First-principles data

monoclinic Hf₀.₅Zr₀.₅O₂ (P21/c) alloyed with Ge at 3.12% of the metal sites, fully relaxed, single Zr₁₆Hf₁₅GeO₆₄ SQS
functional: HSE06
remark: not checked against measurements
shortest edge of the pseudocubic cell: 5.129 Å
middle edge of the pseudocubic cell: 5.162 Å
longest edge of the pseudocubic cell: 5.327 Å

α-cristobalite SiO₂(101) at a single-silanol coverage of 4.9 groups/nm², etch step (*O)3Si(NH2) + H2O(g) → (*O)2Si(NH2)(OH) + *OH (H2O breaking the Si-O back bond), cell area 1.63 nm²
functional: r2SCAN+rVV10
Si-O distance at the transition state (a bond that the reaction forms): 1.74 Å
O-H distance at the transition state (a bond that the reaction forms): 0.99 Å
O-H distance at the transition state (a bond that the reaction breaks): 1.73 Å
Si-O distance at the transition state (a bond that the reaction breaks): 2.05 Å

adsorbed CH₃CHNCH₃ on Al-terminated θ-CuAl₂(001)
functional: detailed balance with unit sticking on rev-vdW-DF2
remark: this method missed its lab check on binding energies
log10 of the desorption rate constant in s⁻¹ (200 °C): -3.9
log10 of the desorption rate constant in s⁻¹ (300 °C): -0.1
log10 of the desorption rate constant in s⁻¹ (400 °C): 2.6

gaseous CuCp(CO), name: carbonyl(cyclopentadienyl)copper
functional: PBE0-D3(BJ)//ωB97X-D3(BJ)
remark: not checked against measurements
vertical ionization energy: 8.02 eV
adiabatic ionization energy: 7.85 eV

the gas-phase dissociative ionization e⁻ + CF2Br → CFBr + F⁺ + 2 e⁻
functional: r2SCAN-D4//ωB97X-D3(BJ)
remark: not checked against measurements
thermochemical threshold energy at 0 K: 21.79 eV

single Ru adatom on Mo(110) with 0.25 ML Co substituted into the top layer
functional: transition-state theory on r2SCAN+rVV10 with PBEsol's prefactor
remark: not checked against measurements; the added element's arrangement is assumed
rate per path of hopping in the easiest direction (25 °C): 5.7 s⁻¹
rate per path of hopping in the easiest direction (100 °C): 1200 s⁻¹
rate per path of hopping in the easiest direction (250 °C): 560000 s⁻¹
rate per path of hopping in the easiest direction (400 °C): 1.7e+07 s⁻¹

reactant complex of the gas-phase reaction Hf(CH3O)3Cp + SiH(NH2)3 → HfH(CH3O)3 + Si(NH2)3(cyclo[CHCHCHCHCH]), singlet; second reactant: a molecular model of a hydride on nitride; surface modeled: silicon nitride
functional: ωB97X-D3(BJ)
Si-C distance (bond that the reaction forms): 3.60 Å
Si-C Mayer bond order (bond that the reaction forms): 0.00

NO adsorbed on W(110), supercell area of 1.14 nm²
functional: rev-vdW-DF2
work function (14.1 per nm²): 7.03 eV
mean Bader charge per adsorbate (14.1 per nm²): -0.60 e
work function (15.8 per nm²): 6.87 eV
mean Bader charge per adsorbate (15.8 per nm²): -0.58 e

the gas-phase dissociative electron attachment e⁻ + Si(O)HBr → SiHBr + O⁻
functional: r2SCAN-D4//ωB97X-D3(BJ)
remark: not checked against measurements
thermochemical threshold energy at 0 K: 4.68 eV

HfZrO4 in Pc, C on O's site next to interstitial H, polar orthorhombic phase, Hf and Zr in alternate (001) planes, charge +3, on the O site with 2 Zr at 2.04 to 2.16 Å and 1 Hf at 2.13 Å
functional: r2SCAN
remark: such values missed their lab check, which had only other elements
initial-state Zr 3d binding-energy shift from the perfect crystal (one atom 2.3 Å from the defect's centre): 0.93 eV
initial-state Hf 4f binding-energy shift from the perfect crystal (one atom 2.5 Å from the defect's centre): 0.08 eV
initial-state Zr 3d binding-energy shift from the perfect crystal (one atom 2.8 Å from the defect's centre): 0.36 eV
initial-state Zr 3d binding-energy shift from the perfect crystal (one atom 3.1 Å from the defect's centre): 0.49 eV
initial-state Hf 4f binding-energy shift from the perfect crystal (one atom 3.1 Å from the defect's centre): 0.50 eV
initial-state Zr 3d binding-energy shift from the perfect crystal (one atom 3.2 Å from the defect's centre): 0.61 eV

silicon nitride Si-N scission by HF₂⁻ with NH₄⁺ (aqueous, cluster model Si(NH₂)₂F-NHSiH₃), reactants plus 3 explicit H2O, preformed etchant complex conc. 1 M, associative mechanism, alt. to lowest path found
functional: LC-ωPBE-D3(BJ)/SMD//B3LYP-D4
remark: this method missed its lab check; ωB97M-V's Si-N barriers are far below those from measured etch rates
Gibbs energy barrier at 25 °C (largest rise from the reactants or any minimum reached first): 42.4 kJ/mol

an O vacancy with added N near the interface of amorphous Al2O3 on amorphous In3GaZn2O8, 0.6 Å into the amorphous In3GaZn2O8 from interface 2
functional: HSE06
remark: one site in one model; not checked against measurements
binding energy (positive if bound) relative to a free N atom (charge +1 before and after): 4.46 eV
binding energy (positive if bound) relative to a free N atom (charge 0 before and after): 5.09 eV

a single H adatom on Ir(111)
functional: RPBE
remark: not checked against measurements
adsorption energy from the free atom (negative if bound): -2.573 eV

Cl/Ge(001)-(2×1), reaction GeH4(g) + Cl* → H* + GeH3Cl(g) (exchange with a surface group; the two bonds swap partners) at a surface Ge atom, 2.56 nm² supercell
functional: r2SCAN+rVV10
length of the new H-Ge bond in the product: 1.53 Å

Al3Sc in Pm-3m, free-standing 0.24 nm thick (111) film, 1 atomic layer, 300 K, current along [1-21]
functional: RPBE on rescaled r2SCAN geometries
remark: not checked against measurements
ballistic conductance per width (Fermi level shifted by -0.2 eV): 3.69 G₀/nm
ballistic conductance per width (Fermi level shifted by -0.1 eV): 3.09 G₀/nm
ballistic conductance per width (Fermi level shifted by +0.1 eV): 1.59 G₀/nm
ballistic conductance per width (Fermi level shifted by +0.2 eV): 1.57 G₀/nm

monoclinic (P21/c) ZrO2 with Sn on 18.8% of the cation sites, stress-free, one quasi-random Zr26Sn6O64 cell
functional: r2SCAN+rVV10
density: 6.049 g/cm³
effective polar phonon frequency: 335 cm-1

monoclinic (P21/c) Hf0.5Zr0.5O2 with Sm on 12.5% of the cation sites and compensating vacancies on 3.12% of the O sites, stress-free, one quasi-random Hf14Zr14Sm4O62 cell
functional: HSE06
remark: not checked against measurements; 4f levels left out
calculated band gap (counting any defect levels): 5.25 eV

gas-phase ion-pair formation e⁻ + Te(OMe) → Te⁻ + OCH3⁺ (rearranged) + e⁻
functional: PBE0-D3(BJ)//ωB97X-D3(BJ)
remark: not checked against measurements
thermochemical threshold energy at 0 K: 7.48 eV

gaseous HfBr4, name: hafnium tetrabromide
functional: ωB97M-V without VV10//ωB97X-D3(BJ)
remark: not checked against measurements
mean static electronic polarizability: 18.5 Å³

bond-breaking step that turns adsorbed CH₂C into adsorbed CHC plus hydrogen adatom on Al/Ni-terminated NiAl(110)
functional: optB88-vdW//rev-vdW-DF2
remark: the same calculation in rev-vdW-DF2 missed its lab check
activation barrier from the adsorbed reactant: 0.93 eV

dissociative ionization of gaseous RuOBr₂ into RuBr₂ + O⁺ + 2 e⁻ by electron impact
functional: B2GP-PLYP-D3(BJ)//ωB97X-D3(BJ)
remark: not checked against measurements; a ground state's spin is unsure
thermochemical threshold energy at 0 K: 18.48 eV

amorphous InGaZnO4 of low density (5.24 g/cm³), In atom (bonded to 5 O; 3.72 Å from the defect) at an O vacancy (charge 0; the missing O was bonded to 1 In, 1 Ga and 1 Zn; nearest metals In at 1.4 Å, Ga at 1.4 Å, Zn at 2.6 Å, Zn at 3.4 Å and Zn at 3.5 Å)
functional: HSE06 on r2SCAN geometries
remark: such values missed their lab check, which had only other elements; a learned potential made the glass
quadrupole coupling C_Q of ¹¹⁵In: 211 MHz

extra Ru atom in amorphous SiOₓ with x = 1.5, EF = E_CBM − Eg/2
functional: PBEsol on r2SCAN geometries
remark: not checked against measurements; the glass is a bond-switching model
most stable charge state: 0.00 e

gas-phase dissociative ionization e⁻ + SiEt(OMe)2 → Si(OMe)2 + C2H5⁺ + 2 e⁻
functional: ωB97M-V//ωB97X-D3(BJ)
remark: not checked against measurements
thermochemical threshold energy at 0 K: 9.37 eV

surface reaction AlH₃F(ads) + TiF₃(ads) → TiHF₃(ads) + AlH₂F(ads) on Al-terminated Al₃Ti(110)
functional: r2SCAN+rVV10//rev-vdW-DF2
remark: the same calculation in rev-vdW-DF2 missed its lab check; may include the slab's own magnetism
activation barrier from the separately adsorbed reactants: 0.42 eV

gaseous As(vinyl)3, name: trivinylarsine
functional: ωB97M-V//ωB97X-D3(BJ)
As 4p share of the orbital emptied by vertical ionization: 49 %
C 2p share of the orbital emptied by vertical ionization: 31 %
As 4s share of the orbital emptied by vertical ionization: 11 %
H 1s share of the orbital emptied by vertical ionization: 6 %
root-mean-square radius of the orbital emptied by vertical ionization: 2.0 Å

4H-carborundum, B–O complex (B_C–O_C), 4H polytype, charge 0, spin 1/2, on the hexagonal site of C and the quasi-cubic site of C, about Cs symmetry, nucleus: C with 4 Si at 1.87 to 1.89 Å, 4.62 Å from the atom with the most spin
functional: r2SCAN on HSE06 geometries
remark: in a test radical the isotropic part was over 25% off the all-electron value
isotropic ¹³C hyperfine coupling a: 17.9 MHz
axial ¹³C hyperfine coupling b (A∥ = a + 2b): 1.76 MHz

gaseous Al2(tBu)2(NEtMe)2Cl2, from the crystal with space group P-421c, 4 formula units per primitive cell
functional: rev-vdW-DF2
dipole moment: 3.76 D
mean Al-Cl bond length: 2.153 Å
mean Al-C bond length: 2.002 Å
mean Al-N bond length: 1.978 Å

vapor-phase elimination of atomic F from RhFCl₂ to give RhCl₂
functional: B2GP-PLYP-D3(BJ)//ωB97X-D3(BJ)
remark: not checked against measurements
bond dissociation energy at 0 K: 2.91 eV

AlCl₃ on m-ZrO₂(1̄11) bearing 2.3 singly coordinated OH, 2.3 bridging OH and 2.3 molecular H₂O per nm², undissociated, 0.75 molecules/nm²
functional: ωB97M-V//r2SCAN+rVV10
remark: not checked against measurements; distant slab atoms move, so it may depend on the cell's size; a bond of the surface opens
adsorption energy (against half a free Al2Cl6 molecule): -2.83 eV

2H-aluminium nitride, Ge–O complex (Ge_Al–O_N), minimum-energy configuration at every charge state
functional: r2SCAN
remark: not checked against measurements
relaxation volume (charge 0): 5.8 Å³
slope of the formation energy with tensile biaxial strain in the (001) plane (charge 0): -127 meV/%
slope of the formation energy with tensile strain under uniaxial stress along [100] (charge 0, minimum over orientations): -76 meV/%
slope of the formation energy with tensile strain under uniaxial stress along [100] (charge 0, maximum over orientations): 17 meV/%

alpha-calcium difluoride, La-on-Ca substitution, in the q = +1 charge state
functional: r2SCAN
remark: such values missed their lab check, which had only other elements
initial-state F 1s binding-energy shift from the perfect crystal (mean over 8 atoms 2.4 Å from the defect's centre): 1.14 eV
initial-state Ca 2p binding-energy shift from the perfect crystal (mean over 7 atoms 3.9 Å from the defect's centre): 0.53 eV